Q: What does LDA give for a P dopant on a S site (site 2 of 7) in S$_{7}$TeW$_{4}$ [P3m1, no. 156] (1 in 21)?
A: The calculated width of the largest electronic gap close to E$_{F}$ is 0.506 eV and the calculated energy separation between the highest filled and lowest empty states is 0.000 eV.

Q: What does GGA-PBEsol give for the (100) O$_{4}$TiV surface [Pmn2$_{1}$, no. 31] (7.4 Å film)?
A: The average nearest-neighbor distance is 1.764 angstrom, the distance between the top and bottom atomic planes of the slab is 5.971 angstrom and the shortest nearest-neighbor distance is 1.704 angstrom.

Q: What does GGA-PBE give for substitutional Ni in Au [Fm-3m, no. 225] (1 in 27)?
A: The lattice constant a is 4.136 angstrom, the mean distance between the dopant and its 12 nearest neighbours is 2.875 angstrom and the relative variation of the volume per atom is -1.409 %.

Task: estimate the HSE result for O$_{8}$Sn$_{3}$Ti [P3m1, no. 156].
Answer: calculated bandgap energy 4.2 eV